Simulation summary

With HSE06 on r²SCAN geometries, we obtain for an O atom (bonded to 3 In and 1 Ga; 3.48 Å from the defect) at an O vacancy (charge +2; the missing O was bonded to 2 In and 1 Ga; nearest metals In at 2.6 Å, In at 2.6 Å, Zn at 2.8 Å, In at 2.9 Å and Ga at 3.1 Å) in a-InGaZnO4 model prepared by cooling at 270 K/ps (remark: such values missed their lab check; a learned potential made the glass) a quadrupole coupling C_Q of ¹⁷O of -1.12 MHz.